Q: What does GGA-PBE give for the (010) surface of NbW2 (Fmmm) (9.1 Å film)?
A: The surface energy is 2.92 J/m2.

Task: estimate the rev-vdW-DF2 result for the (010) surface of HfTiN2 (Pmmn) (6.6 Å film) (remark: doubtful: it includes the strain energy of another functional's geometry).
Answer: surface energy 1.86 J/m2

Task: estimate the GGA-PBEsol result for a B1 SrSe(110) slab (6.6 Å thin film).
Answer: surface energy 0.85 J/m2

Task: estimate the MACE-MPA-0 (machine-learned potential) result for an orthorhombic TiNiGeSi(100) slab (No. 31) (5.7 Å thin film).
Answer: surface energy 1.29 J/m2

Task: estimate the WC result for the (11-20) surface of hcp Ag (P63/mmc) (7.3 Å film) (remark: doubtful: it includes the strain energy of another functional's geometry).
Answer: surface energy 1.10 J/m2
In experiments on Ag (Fm-3m), the mean surface energy is 1.14 J/m².

Task: estimate the r²SCAN result for the (11-20) surface of GeSb2Se4 (R-3m) (3.9 Å film) (remark: doubtful: it includes the strain energy of another functional's geometry).
Answer: surface energy -0.19 J/m2

Q: What does GGA-PBEsol give for a monoclinic ordered Sc₀.₅Al₀.₅N(010) slab (No. 8) (5.1 Å thin film) (remark: doubtful: it includes the strain energy of another functional's geometry)?
A: The surface energy is 1.97 J/m2.

Q: What does GGA-PBEsol give for a monoclinic ordered Ga₀.₄Al₀.₆Sb(112̄0) slab (No. 8) (6.5 Å thin film)?
A: The surface energy is 0.63 J/m2.

Q: What does MACE-MPA-0 (machine-learned potential) give for a monoclinic ordered Hf₀.₅Ti₀.₅GeSi(100) slab (No. 5) (6.5 Å thin film)?
A: The surface energy is 1.45 J/m2.

Task: estimate the GGA-PBE result for a tetragonal Na₃BiO₄(100) slab (No. 121) (7.9 Å thin film).
Answer: surface energy 0.70 J/m2

Q: What does GGA-PBEsol give for a monoclinic InGaO₃(100) slab (No. 12) (19.1 Å thin film)?
A: The surface energy is 0.51 J/m2.

Task: estimate the r2SCAN+D4 result for the (010) surface of Be3ZnSTeSe2 (Cm) (7.6 Å film).
Answer: surface energy 0.70 J/m2

Q: What does GGA-PBE give for a trigonal CuSi₂P₃(112̄0) slab (No. 156) (3.8 Å thin film)?
A: The surface energy is 0.41 J/m2.

Task: estimate the r²SCAN result for the (110) surface of V5S4 (I4/m) (18.8 Å film) (remark: doubtful: it includes the strain energy of another functional's geometry).
Answer: surface energy 0.97 J/m2

Task: estimate the MACE-MPA-0 (machine-learned potential) result for a rock-salt LiI(001) slab (11.8 Å thin film).
Answer: surface energy 0.08 J/m2

Q: What does GGA-PBE give for a monoclinic ZrWN₂O₂(010) slab (No. 7) (10.2 Å thin film)?
A: The surface energy is 0.21 J/m2.

Task: estimate the PET-OMat-S+D3(BJ) (machine-learned potential) result for a rock-salt YN(110) slab (No. 225) (10.4 Å thin film).
Answer: surface energy 2.51 J/m2

Q: What does GGA-PBE give for a monoclinic ordered Ga₀.₆Al₀.₄P(010) slab (No. 8) (3.8 Å thin film) (remark: doubtful: it includes the strain energy of another functional's geometry)?
A: The surface energy is 0.64 J/m2.

Q: What does CHGNet 0.3.0 (machine-learned potential) give for an InP(110) slab (10.4 Å thin film)?
A: The surface energy is 0.20 J/m2.
As measured, it has a surface energy of 0.86 J/m² (single crystal, (110) face, indentation bend fracture).

Q: What does GGA-PBEsol give for the (10-10) surface of Cu2InGaO4 (P-3m1) (10.9 Å film)?
A: The surface energy is 0.61 J/m2.

Q: What does GGA-PBEsol give for a tetragonal Co₃Cu(100) slab (No. 139) (5.2 Å thin film)?
A: The surface energy is 2.62 J/m2.

Task: estimate the PET-MAD-S 1.6 (machine-learned potential) result for a rhombohedral BAlAsBi(112̄0) slab (No. 160) (5.9 Å thin film).
Answer: surface energy 0.66 J/m2

Task: estimate the RPBE result for a trigonal GaBP₂(112̄0) slab (No. 156) (7.0 Å thin film) (remark: doubtful: it includes the strain energy of another functional's geometry).
Answer: surface energy 0.27 J/m2

Q: What does PW91 give for a tetragonal Sc₂AlN₃(001) slab (No. 139) (13.1 Å thin film) (remark: doubtful: it includes the strain energy of another functional's geometry)?
A: The surface energy is 0.92 J/m2.